Calculated properties

| Formula | System | Functional | Average distance between the defect Al atom and 3 neighboring N atoms [angstrom] |
|---|---|---|---|
| sinoite (Si2N2O) | (Al_Si + V_O) complex, charge state -1, C1 symmetry | PBEsol at r2SCAN's lattice | 1.864 |